Simulation summary

PBE0-D3(BJ)//ωB97X-D3(BJ) gives ion-pair dissociation of gaseous MoBr into Mo⁺ and Br⁻ by electron impact (remark: not checked against measurements) a minimum energy thermochemically required for the reaction at 0 K of 7.13 eV.
ωB97M-V//r2SCAN+rVV10 predicts that the reaction H* + H* → H2(g) (recombinative desorption) at two bonded surface atoms (Ga-H and N-H) on otherwise clean GaN(10-10), with one Al atom in the nearest like top site that isn't bonded to the site (1.32 nm² cell) (remark: not checked against measurements) has a reaction energy to the separated products of 2.03 eV, an energy change of reaction up to the adsorbed products of 1.85 eV and a desorption energy of the volatile product of 0.18 eV.
PW6B95-D3(BJ)//ωB97X-D3(BJ) gives the bimolecular oxidative-addition reaction between Co(CO)2(NO)(g) and CH3OH(g) producing CoH(CH3O)(CO)2(NO)(g) (remark: the same calculation in ωB97M-V missed its lab check on transition metals' reaction enthalpies; spin-contaminated; a species has a lower, rearranged form; the path may end in a higher isomer of the product) a 298 K reaction enthalpy of 89.0 kJ/mol.
optB88-vdW//rev-vdW-DF2 predicts that adsorbed MoF2 + adsorbed H → adsorbed MoF + adsorbed HF on Si-terminated tetragonal MoSi2(112) (remark: this method puts whole depositions too far uphill; the surface itself rearranges) has a ΔE_rxn (species adsorbed separately) of 0.06 eV.
optB88-vdW on rev-vdW-DF2 geometries predicts that an ordered monolayer of the alkene C13H26 (Si-H* + R-CH=CH2 → Si-CH2CH2R*, R = undecyl) on (111)-oriented silicon passivated with one hydrogen atom on each topmost atom (5.21 molecules per nm², 2 per cell) (remark: not checked against measurements) has a ΔE_rxn per molecule (vs uncoated surface + gas, negative if favourable) of -2.02 eV.
LC-ωPBE-D3(BJ)/SMD//B3LYP-D4 gives the aqueous cleavage of the Si-Cl bond of SiCl2(OH)-Cl by OH⁻ (3 further explicit waters, etchant at 1 mol/L, an alternative to the lowest path found, direct path with no adduct) (remark: this method missed its lab check) a Gibbs free energy barrier at 25 °C (largest rise from the reactants or any preceding minimum) of 73.5 kJ/mol.
r2SCAN+rVV10 gives a shorted capacitor of tetragonal (P4mm) KNbO3 (001) between Ag(001) electrodes (17 cation planes thick, ending in NbO2, fcc Ag strained to fit the film, abrupt single-domain model, polarity named as it started) (remark: not checked against measurements) a mean out-of-plane polar cation–anion off-centring in the bulk material of 0.14 Å.
HSE06-D3(BJ) on r2SCAN+rVV10 geometries gives an antiparallel bilayer of CdI2-type CaCl2 on InSe in AbbA BaC stacking (sites lettered from the bottom, anions in capitals, strained to a common lattice) (remark: not checked against measurements) a dipole potential step (upper vacuum relative to lower vacuum) of 35.4 mV.
HSE06-D3(BJ)//r2SCAN+rVV10 gives the reaction O-H* + GaMe3 → O-GaMe2* + CH4 (GaMe3 = trimethylgallium) on a-Al2O3 slab with 7.2 surface OH per nm² (1.11 nm² cell) (remark: not checked against measurements; one patch of a glass that a learned potential made; the slab has a lower form) an E(adsorbed products) − E(separated reactants) of -2.53 eV, a reaction energy from the separated reactants to the separated products of -2.31 eV and a ΔE_des (gaseous product) of 0.23 eV.
LAK ΔSCF on r2SCAN geometries gives an O atom (neighbours Ga at 1.84 Å (which has 4 O), Ga at 1.86 Å (4 O), Ga at 1.94 Å (3 O); 3.18 Å from the defect) at an O vacancy (charge 0; the missing O was bonded to 2 Ga and 1 Zn; nearest metals Zn at 1.6 Å, Ga at 1.6 Å, Ga at 2.7 Å, Zn at 3.7 Å and Ga at 3.7 Å) in amorphous oxide of Ga and Zn in the atomic ratio 1:1 (remark: not checked against measurements; a learned potential made the glass) a XPS chemical shift ΔE_b of the O 1s level relative to its mean in the defect-free film of -0.10 eV.
r2SCAN-D4/SMD//B3LYP-D4 predicts that the solution reaction HF + Ge(OH)3(NHGe(OH)3) → Ge(OH)3(NH2) + GeF(OH)3 (solvent: water) (undissociated molecules at 1 mol/L in pure water, no explicit solvent) (remark: checked against only a few measurements; the continuum hydrates HF too weakly) has a reaction free energy at 25 °C of -48.9 kJ/mol.
r2SCAN meta-GGA predicts that substitutional Be on the W site in amorphous WN (mean over sites) (remark: a learned potential made the glass) has a Be magnetic moment of 0.0 μB and a d_min(Be–X), X = any neighbouring atom of 1.61 Å.
r2SCAN+rVV10 gives a freestanding (111)-oriented HfO2 thin film 5 cation layers thick, cut from the ferroelectric orthorhombic Pca2_1 phase (polar axis c, with 1 × (Cl⁻ added on the positive face and H⁺ added on the negative face) per 45 Å² cell) (remark: not checked against measurements) a normalised mid-film polar displacement δ/δ_bulk along the bulk displacement direction of 103 %, a magnitude of the in-plane relative cation–anion displacement in the middle of the slab of 0.233 Å and a polar cation shift u_⊥ w.r.t. anions (film center, toward the + face) of 0.180 Å.
transition-state theory on optB88-vdW//r2SCAN+rVV10 predicts that the reaction [CH3O3S]* + Mo(CO)6 → [CH3O3S]Mo(CO)5* + CO at a full inhibitor layer of methanesulfonic acid (bound by MeSO3H + NH2* → CH3SO3* + NH3; 3.4 per nm²) on amorphous Si3N4 with 4.3 NH2 and 4.3 NH per nm² (1.16 nm² cell, gas at 10 Pa) (remark: not checked against measurements; its edge-sharing tetrahedra may be unusually reactive; one patch of a glass that a learned potential made; the slab has a lower form; with estimated vibrations) has a log10 of the site-normalized net reaction rate in s⁻¹ at 150 °C, with competing channels neglected of -6.3, a log10 of the site-normalized net reaction rate in s⁻¹ at 250 °C, with competing channels neglected of -5.0 and a log10 of the site-normalized net reaction rate in s⁻¹ at 350 °C, with competing channels neglected of -4.1.
r2SCAN meta-GGA predicts that the asymmetric 43.2° grain boundary (5 -8 4)/(-10 -2 1) (Σ35) in fluorite AuAl2 has an areal excess volume of 0.11 Å, a minimum Al-Al internuclear distance of 2.59 Å, a minimum Al–Au separation of 2.51 Å and a minimum Au-Au internuclear distance of 2.82 Å.
binary-encounter-Bethe (BEB) theory on Hartree-Fock orbitals with an ωB97M-V threshold gives gaseous Te(SiH3)2 (name: bis(silyl)tellurium) (remark: not checked against measurements) a total ionisation cross section σ_ion for 70 eV electrons of 13.9 Å², a total ionisation cross section σ_ion for 100 eV electrons of 12.7 Å², a total ionisation cross section σ_ion for 200 eV electrons of 9.15 Å², a total ionisation cross section σ_ion for 500 eV electrons of 4.99 Å² and a total ionisation cross section σ_ion for 1000 eV electrons of 2.93 Å².
r2SCAN meta-GGA gives substitutional La_Al in the TiN(001)-electrode/a-Al2O3/TiN(001)-electrode stack (8.5 Å from the electrode's outer plane at interface 1, in the amorphous Al2O3, at a site bonded to 4 O, 8.6×10¹³ per cm²) (remark: one site in one model; includes another atom's leaving its site) a defect charge state q at the Fermi level of the electrode of 0.00 e, a number of electrons the electrode gains from the defect, from Bader analysis of -0.01, a Bader partial charge of La of 2.16 e and a minimum bond length at the La atom (La–O bond) of 2.27 Å.
r2SCAN meta-GGA gives a single N-for-O substitution in a low-density model of amorphous InGaZnO4 at 5.53 g/cm³ (at an O site originally bonded to Ga at 1.87 Å, In at 2.11 Å, In at 2.24 Å, In at 2.42 Å, Fermi level at the conduction band minimum, against ½N2 and ½O2) (remark: a learned potential made the glass; not checked against measurements, and a related check on crystals missed; one site in one model) an E_form, charge state -1 of 4.11 eV.
r2SCAN+rVV10 predicts that an N atom (bonded to 2 C and Zr; one of 2 alike) of intact adsorbed Zr(NMe2)4 on Ir(111)-(2×2)-O (θ = 1/4, fcc sites) (coverage 0.98 per nm²) has a N–C bond length of 1.45 Å, a N–Zr bond length of 2.07 Å and a Δz above the uppermost heavy atom of the adsorbate-free surface of 2.5 Å.
DFT (PBEsol) predicts that perovskite SrTiO3 with 1 Ti replaced by In and 1 O by F in a supercell of 4 formula units (lowest arrangement found, stress-free, space group P1, pseudocubic axes a ≤ b ≤ c) (remark: not checked against measurements) has an a-axis lattice constant of 3.907 Å, a b of 3.980 Å, a lattice constant c of 3.987 Å, a V_f.u. of 62.00 Å^3, an average bond angle at the anions bridging octahedra of 163.8 deg and a maximum angular distortion of the unit cell from 90° of 0.3 deg.
r2SCAN+rVV10 with PBEsol's Born charges and ε∞ predicts that perovskite SrTiO3 with 1 N_O and 1 F_O substitutions in 4 formula units (lowest arrangement found, stress-free, space group Pm, pseudocubic axes a ≤ b ≤ c, single domain at 0 K and fixed strain) (remark: this method missed its lab check; functionals give different space groups; the cell is polar, so this may be a frozen ferroelectric's response; omits the quantum motion that keeps real SrTiO3 non-polar) has a ΔD/(ε_0 ΔE) along b between E = ±1 MV/cm of 105, a field-induced polarization along b at 1 MV/cm of 9.24 μC/cm2 and a stored energy density ∫E dP from 0 to 1 MV/cm along b of 4.40 J/cm³.
r2SCAN+rVV10 gives antipolar o-Hf0.5Zr0.5O2 (Pbca) with 12.5% B cation substitution compensated by 3.12% vacancies on the O sublattice (stress-free, one quasi-random Hf14Zr14B4O62 cell) a crystal volume per cation-sublattice site of 33.21 Å^3.
r2SCAN meta-GGA gives the (11-20) surface plane of GaN (gallium nitride) (space group P6_3mc) (wurtzite structure, 19.1 Å slab, relaxed in the 1×1 cell, cut between atomic planes 1.59 Å apart, with Ga and N outermost on both sides, for the Ga atom 0.21 Å below the outermost atom) an out-of-plane displacement Δz from the bulk site (positive outward) of -0.21 Å, an in-plane displacement from the bulk position of 0.23 Å, a q_Bader of 1.52 e and a d_min(Ga-N) of 1.835 Å.
scalar-relativistic r2SCAN predicts that a neutral Zr atom interacting with a neutral Au atom in vacuum (lowest electronic state found, classical scattering by the repulsive part of the potential, Zr striking Au at rest, by laboratory energy) (remark: not checked against measurements) has a nuclear stopping power per unit atomic number density at 146 eV of 326 eV Å², a nuclear stopping power per unit atomic number density at 439 eV of 645 eV Å², a nuclear stopping power per unit atomic number density at 1463 eV of 1260 eV Å² and a nuclear stopping power per unit atomic number density at 4389 eV of 2100 eV Å².